Calculated properties

With r²SCAN, we obtain for Y₆Ag₅Sn [Immm] a colour CIELAB (L*) of 71, a colour CIELAB (a*) of 0.00, a colour CIELAB (b*) of 8 and a colour CIELAB (C*) of 8.
Calculations on Ba₄Au₃ [R3̄m] with r²SCAN yield a colour CIELAB (L*) of 70, a colour CIELAB (a*) of 10, a colour CIELAB (b*) of 7 and a colour CIELAB (C*) of 12.
Calculations on PdPt₂In₂ [C2/c] with r²SCAN yield a colour CIELAB (L*) of 79, a colour CIELAB (a*) of 2, a colour CIELAB (b*) of 11 and a colour CIELAB (C*) of 11.
Calculations on ordered Ta₀.₅Nb₀.₅Te₂ [P6̄m2] with r²SCAN+rVV10 yield a colour CIELAB (L*) of 67, a colour CIELAB (a*) of 0.00, a colour CIELAB (b*) of -2 and a colour CIELAB (C*) of 2.
Calculations on LaSc₂O₄ [Cmcm] with r²SCAN yield a colour CIELAB (L*) of 33, a colour CIELAB (a*) of 22, a colour CIELAB (b*) of 1 and a colour CIELAB (C*) of 23.
Calculations on La₈RhAl₂ [Immm] with r²SCAN yield a colour CIELAB (L*) of 83, a colour CIELAB (a*) of 2, a colour CIELAB (b*) of 2 and a colour CIELAB (C*) of 2.
Calculations on ThNiSiH [P3m1] with r²SCAN yield a colour CIELAB (L*) of 72, a colour CIELAB (a*) of -3, a colour CIELAB (b*) of -3 and a colour CIELAB (C*) of 4.
Calculations on Hf₂FeCo [P4/mmm] with r²SCAN yield a colour CIELAB (L*) of 75, a colour CIELAB (a*) of -2, a colour CIELAB (b*) of 2 and a colour CIELAB (C*) of 2.
With r²SCAN, we obtain for ZrTi₂Pd₃ [P4/mmm] a colour CIELAB (L*) of 78, a colour CIELAB (a*) of 3, a colour CIELAB (b*) of 11 and a colour CIELAB (C*) of 12.
Calculations on SrZrPt₂ [P4/mmm] with r²SCAN yield a colour CIELAB (L*) of 76, a colour CIELAB (a*) of 0.00, a colour CIELAB (b*) of 5 and a colour CIELAB (C*) of 5.
Calculations on Fe5B6 [Cmmm] with r²SCAN yield a colour CIELAB (L*) of 75, a colour CIELAB (a*) of 0.00, a colour CIELAB (b*) of 2 and a colour CIELAB (C*) of 2.
Calculations on YCoIrSi₂ [I4̄m2] with r²SCAN yield a colour CIELAB (L*) of 72, a colour CIELAB (a*) of 11, a colour CIELAB (b*) of -1 and a colour CIELAB (C*) of 11.
Calculations on Ag5Zn4Ga [P4/mmm] with r²SCAN yield a colour CIELAB (L*) of 87, a colour CIELAB (a*) of 2, a colour CIELAB (b*) of 3 and a colour CIELAB (C*) of 4.
Calculations on Ca₃Mg₂Ag₆ [Im3̄m] with r²SCAN yield a colour CIELAB (L*) of 89, a colour CIELAB (a*) of 2, a colour CIELAB (b*) of 3 and a colour CIELAB (C*) of 4.
Calculations on NiPd4Cu5 [P4/mmm] with r²SCAN yield a colour CIELAB (L*) of 83, a colour CIELAB (a*) of 1, a colour CIELAB (b*) of 4 and a colour CIELAB (C*) of 4.
Calculations on MgAg₆Au₅ [C2/m] with r²SCAN yield a colour CIELAB (L*) of 94, a colour CIELAB (a*) of -7, a colour CIELAB (b*) of 25 and a colour CIELAB (C*) of 26.
With r²SCAN, we obtain for Sc₃RhZn₃Ge₂ [P6̄2m] a colour CIELAB (L*) of 72, a colour CIELAB (a*) of 8, a colour CIELAB (b*) of -7 and a colour CIELAB (C*) of 11.
Calculations on CaCoIrB2 [I-4m2] with r²SCAN yield a colour CIELAB (L*) of 68, a colour CIELAB (a*) of 1, a colour CIELAB (b*) of 11 and a colour CIELAB (C*) of 11.
Calculations on Cu₃Ge [Pm3̄m] with r²SCAN yield a colour CIELAB (L*) of 89, a colour CIELAB (a*) of 3, a colour CIELAB (b*) of 30 and a colour CIELAB (C*) of 30.
With r²SCAN+rVV10, we obtain for Si2Te [Cmcm] a colour CIELAB (L*) of 65, a colour CIELAB (a*) of -1, a colour CIELAB (b*) of -4 and a colour CIELAB (C*) of 4.
Calculations on La₂IrGa [P2₁/m] with r²SCAN yield a colour CIELAB (L*) of 72, a colour CIELAB (a*) of 3, a colour CIELAB (b*) of 0.00 and a colour CIELAB (C*) of 3.
With r²SCAN, we obtain for NiAs-type BeTe a colour CIELAB (L*) of 79, a colour CIELAB (a*) of -11, a colour CIELAB (b*) of 11 and a colour CIELAB (C*) of 15.
With r²SCAN, we obtain for MgNbCo₂ [Fm3̄m] a colour CIELAB (L*) of 80, a colour CIELAB (a*) of -1, a colour CIELAB (b*) of 0.00 and a colour CIELAB (C*) of 1.
With r²SCAN, we obtain for Sc₂IrGa [P4/mmm] a colour CIELAB (L*) of 78, a colour CIELAB (a*) of 0.00, a colour CIELAB (b*) of 6 and a colour CIELAB (C*) of 6.
Calculations on Sc4GePTe2 [P2/m] with r²SCAN yield a colour CIELAB (L*) of 67, a colour CIELAB (a*) of 4, a colour CIELAB (b*) of 1 and a colour CIELAB (C*) of 4.
Calculations on MgSn [C2/m] with r²SCAN yield a colour CIELAB (L*) of 85, a colour CIELAB (a*) of 0.00, a colour CIELAB (b*) of -5 and a colour CIELAB (C*) of 5.
With r²SCAN, we obtain for Pr₃Al₄Si₆ [P3̄m1] a colour CIELAB (L*) of 74, a colour CIELAB (a*) of 1, a colour CIELAB (b*) of -1 and a colour CIELAB (C*) of 2.
With r²SCAN, we obtain for Sr₂Pd₄Ga₃Ge [P4̄m2] a colour CIELAB (L*) of 87, a colour CIELAB (a*) of -3, a colour CIELAB (b*) of 13 and a colour CIELAB (C*) of 14.
With r²SCAN, we obtain for YWGe₃ [P6₃/mmc] a colour CIELAB (L*) of 76, a colour CIELAB (a*) of -1, a colour CIELAB (b*) of -4 and a colour CIELAB (C*) of 4.
Calculations on Ba₂ScInO₆ [Fm3̄m] with r²SCAN yield a colour CIELAB (L*) of 33, a colour CIELAB (a*) of 58, a colour CIELAB (b*) of 26 and a colour CIELAB (C*) of 63.
With r²SCAN, we obtain for Pd3Pt4In [C2/m] a colour CIELAB (L*) of 86, a colour CIELAB (a*) of 1, a colour CIELAB (b*) of 5 and a colour CIELAB (C*) of 5.
Calculations on ordered ZrPtCuIn₀.₅Al₀.₅ [P4̄m2] with r²SCAN yield a colour CIELAB (L*) of 72, a colour CIELAB (a*) of 2, a colour CIELAB (b*) of -1 and a colour CIELAB (C*) of 3.